First-principles data

We ran PBEsol on tetragonal Sc₂Ti₂GaGe (space group P4mm) ((1,1) superlattice) and found that its density of states within about 0.4 eV of the Fermi level is 1.000 states/eV per atom, its spin polarisation near the Fermi level is -2.43 % and its largest spin moment on one atom is 0.172 μB. When tetragonal Li₄AgAuSb₂ (space group P4̄m2) ((1,1) superlattice) is calculated with LAK (remark: doubtful: it includes the strain energy of another functional's geometry), the formation energy is -0.44 eV per atom. We ran PET-OMat-S (machine-learned potential) on monoclinic Co₂NiPtCu₆ (space group Pm) and found that its volume is 12.0 Å³ per atom. We ran r2SCAN on K4Ge4As2SbP (space group Cm) and found that its volume is 28.0 Å³ per atom.